Simulation summary

A Sn-for-Ge substitution (Sn_Ge) in orthorhombic Pt2GeSi in Pmma (1 out of 8) was studied in r²SCAN, where its a equals 4.970 Å, its unit-cell parameter b equals 4.971 Å, its unit cell dimension c equals 5.025 Å, its avg. dopant–NN distance (6 neighbors) equals 2.649 Å and its relative change in volume per atom equals 1.492 %.
A (101) surface slab of BaMn2P2 (thickness t ≈ 11 Å) was studied in GGA-PBEsol, where its vacuum work function equals 3.96 eV.